Calculated properties

amorphous oxide with a metal composition of In:Ga:Zn = 4:1:1, In atom (bonded to 6 O and 1 H; to 6 O without the defect; 2.35 Å from the defect) at interstitial H (charge -1; as H on metal; nearest metals Zn at 1.6 Å, In at 2.4 Å, Ga at 2.9 Å, In at 3.0 Å and In at 3.0 Å) by HSE06 on r²SCAN geometries (remark: such values missed their lab check, which had only other elements; a learned potential made the glass; usually not the lowest form at this charge) => indium-115 quadrupolar coupling C_Q 271 MHz
HCOOH(a) → COOH(a) + H(a) on the Rh(100) facet by harmonic transition-state theory on r²SCAN+rVV10//rev-vdW-DF2 (remark: the same calculation in rev-vdW-DF2 missed its lab check on barriers) => log10 k_fwd (s⁻¹) at 200 °C 11.8, log10 k_fwd (s⁻¹) at 300 °C 11.7, log10 k_fwd (s⁻¹) at 400 °C 11.7, lg(k_rev/s⁻¹) at 300 °C, site-normalised, unit coverages 3.0, log10 of the reaction probability per incident gas molecule at 300 °C 0.0
fluorinated (1̄11) surface of monoclinic HfO₂ with 18.3 F atoms per nm², reaction Hf(Me2amd)2* + 2 F* → Hf vacancy + HfF2(Me2amd)2(g) (Me2amd = N,N'-dimethylacetamidinate) at a top Hf atom (originally bonded to 6 F; already out on the surface, 6.3 Å from its lattice site), 1.31 nm² supercell with the surface rebuilt by ωB97M-V//r²SCAN+rVV10 (remark: not checked against measurements; includes a rearrangement of the surface; the surface has many rebuilt forms, and lower ones may exist; the surface is metastable, as it has a lower form) => desorption energy of the volatile etch product 4.03 eV
ditantalum nitride (P3̄1m, no. 162), Fe-on-N substitution (Fe_N), most stable of the symmetry-inequivalent sites, chemical-potential limits from the pure elements or the onset of spontaneous vacancies, other compounds neglected by PBEsol on r²SCAN geometries (remark: not checked against measurements) => heat of solution of bulk iron at the Ta-rich limit 3.09 eV, heat of solution of bulk iron at the N-rich limit 6.26 eV
a free-standing (101) film of 6 cation layers cut from anatase (I41/amd) TiO2, 2×1 cell, bare, doped with 1 Al for Ti and 1 F for O per 39 Å² cell, dopants in the middle layers by one-shot HSE06 on r²SCAN+rVV10 orbitals and geometries (remark: not checked against measurements; the k-mesh can miss a band edge) => ionization energy of the surface with the higher vacuum level 8.45 eV, ionisation potential referenced to the lower of the two faces' vacuum levels 8.35 eV
zinc oxide, Ag-vacancy pair (Ag_Zn–v_Zn), total spin moment of 1 μB in the 0 charge state and 0 μB in the -1 charge state by HISS (remark: this method missed its lab check) => (0/−) thermodynamic transition level above the valence band edge 1.24 eV, (0/−) thermodynamic transition level below the conduction band edge 2.22 eV
Pb-doped InGaZnO₄ (R3m, 11.1% of In sites substituted, 1.4×10²¹ cm⁻³), crystalline, separate Ga and Zn layers, periodic dopants (q = 0), undoped r2SCAN cell, w/o SOC by r2SCAN (remark: not checked against measurements; its carriers are neither clearly free nor bound) => net magnetisation per impurity atom 0.93 Bohr magnetons, Pb local moment 0.27 Bohr magnetons, magnetic moment on the nearest neighbors of Pb 0.56 Bohr magnetons
N_O point defect close to the interface of amorphous Al₂O₃ on amorphous InGaZnO₄, a-InGaZnO₄ side, 1.8 Å from interface 2, local coordination 2 In + 2 Zn by HSE06 (remark: one site in one model; this method missed its lab check) => one third of the trace of the 14N hyperfine tensor A, atom with the most spin, charge state +2 40.8 MHz
otherwise H-terminated Si(001)-(2×1), reaction I* + H* → HI(g) (recombinative desorption) at neighbouring atoms of two dimers in one row (Si-I and Ge-H), 2.36 nm² supercell by r²SCAN+rVV10 => μ_after − μ_before for the surface in this step (per cell, outward component, without any gaseous product) 0.10 e Å
Q³ α-cristobalite SiO₂(101) surface (4.9 SiOH nm⁻²), band of the torsion of OH bonded to Si (one mode per cell) at the reacting site after the step O-HfCl(OH)2* + H2O → O-Hf(OH)3* + HCl (earlier: HfCl4 binds at O-H and loses Cl as HCl, then H2O replaces the grafted group's Cl with OH, releasing HCl (twice)), cell area 1.6 nm² by r²SCAN+rVV10 (remark: not checked against measurements; the product may have lower forms) => infrared band strength per cell for out-of-plane polarisation 24 km/mol
substitutional Co on the Sc sublattice at the Σ11 (113)[11̄0] symmetric tilt boundary in L12 Al₃Sc, number of solute atoms per unit GB area = 1.81 nm⁻² by r2SCAN => shortest Co–Al interatomic distance 2.42 Å, shortest Co–Sc interatomic distance 2.91 Å, Bader-analysis charge state of the cobalt solute (negative = electrons gained) -1.82 e, normal expansion relative to the clean grain boundary -0.20 Å
parallel AbC BcA-stacked bilayer CaBr₂ (CdI₂-type), sites labeled bottom to top, uppercase for anions and lowercase for cations by rev-vdW-DF2 with spin-orbit coupling (remark: not checked against measurements) => VB maximum position w.r.t. the vacuum above the slab (at 0.12 of the Γ→K segment) -7.463 eV, fraction of the VBM state localized on layer 1 from the bottom 50 %, fraction of the VBM state localized on layer 2 from the bottom 50 %, CB edge position (M point) vs. top vacuum level -2.921 eV, layer-projected weight of the conduction band minimum (CBM) on layer 1 from the bottom 50 %, layer-projected weight of the conduction band minimum (CBM) on layer 2 from the bottom 50 %
clean (110)-oriented GaAs surface, reaction CCl4(g) → CCl3* + Cl* (dissociative adsorption; CCl3 goes to the As atom and Cl to the Ga atom) at two bonded surface atoms (bare Ga and bare As), 1.35 nm² surface cell by r²SCAN+rVV10 => C–As distance for the bond formed in the reaction, in the product 2.03 Å, Cl–Ga distance for the bond formed in the reaction, in the product 2.18 Å
aluminum nitride, Pd-on-Al substitution (Pd_Al), charge +2, spin 1/2, about Cs symmetry, nucleus: N with 3 Al at 1.96 Å and 1 Pd at 2.00 Å, 2.0 Å from the atom with the most spin by PBEsol on HSE06 geometries => isotropic hyperfine parameter A_iso of ¹⁴N 0.76 MHz, axial part b of the ¹⁴N hyperfine interaction (A∥ = a_iso + 2b) 2.00 MHz, C_Q(¹⁴N) 4.62 MHz, atomic spin population (Voronoi partitioning) 0.027 electrons
gaseous SiF2I, name: difluoroiodosilyl radical by G0W0@ωB97X-D3(BJ)//ωB97X-D3(BJ) (remark: not checked against measurements) => binding energy of occupied level 13, counted from the highest, with levels of like energy grouped 37.9 eV
monoclinic hafnium oxide (P2₁/c, no. 14), C-Cu pair (C_O–Cuᵢ), charge 0, spin 1/2, on the O site with 4 Hf at a mean 2.20 Å, about C1 symmetry, nucleus: Hf with 6 O at 2.04 to 2.31 Å and 1 C at 2.21 Å, 2.21 Å from the atom with the most spin by r²SCAN on HSE06 geometries => atomic spin population (Voronoi partitioning) 0.007 electrons